OFR2 gives FeHfMnRh [F-43m, #216] a computed band gap of 0.0 eV.

BEEF-vdW gives Cd8Cu3Ir [Pm-3m, #221] a volume of 22 Å³/atom.

HSE06 predicts that AuO2Sm [R-3m, #166] has a largest spin moment on one atom of 5.019 μB.

r2SCAN gives CuPt5 [P-62m, #189] an energy of formation of 0.0 eV/atom.

r2SCAN+D3(BJ) predicts that C14H8Se2 [P21/c, #14] has a bulk modulus of 11 GPa.

PBEsol gives AlBGa2N4 [P-6m2, #187] a mean electron mass of 0.33 m_e.

optB86b-vdW predicts that OSZn2 [Pmmn, #59] (remark: doubtful: it includes the strain energy of another functional's geometry) has an energy of formation of -1.0 eV/atom.

r2SCAN gives a free-standing 2D crystal of SeSn2Te an electron affinity of 3.3 eV.

r2SCAN predicts that Ge6Se5Te [C2/m, #12] (-3% uniaxial deformation along [100]) has an energy relative to the unstrained cell of 4.643 meV/atom and a uniaxial stress, positive in tension of -1.983 GPa.

r2SCAN predicts that Pb3S2Te [C2/m, #12] (C2/m atomic arrangement) has an energy of formation of -0.6 eV/atom.

r2SCAN predicts that C6Nb2Si3W [P3m1, #156] (+1% uniaxial deformation along [1-100]) has a lattice constant a of 3.207 Å, a lattice constant c of 16.36 Å, a density of 6.034 g/cm³, a mean distance to the nearest neighbour of 1.953 Å, a shortest distance from Si to its first shell of neighbours of 1.904 Å and a longest distance from Si to its first shell of neighbours of 1.944 Å.

SevenNet-l3i5 (machine-learned potential) predicts that Ni2Si2V [I4/mmm, #139] has a lowest optical phonon at the zone centre (negative if imaginary) of 92.65 cm⁻¹.

r2SCAN predicts that AgCo2Cu2Al5 [C2/m] has a density of states within about 0.2 eV of the Fermi level of 0.436 states/eV per atom.

optPBE-vdW gives N [R-3c] (remark: doubtful: the pseudopotential, basis or grid may have caused an error) a volume of 20 Å³/atom.

r2SCAN predicts that Nb5Se4 [I4/m, #87] (applied [001]–[100] shear of +1.5%) has a density of states within about 0.2 eV of the Fermi level of 0.516 states/eV per atom, an energy relative to the unstrained cell of 1.010 meV/atom and a shear stress of 1.129 GPa.

LAK gives SrBaAs [I4/mmm] a density of states within about 0.2 eV of the Fermi level of 0.333 states/eV per atom.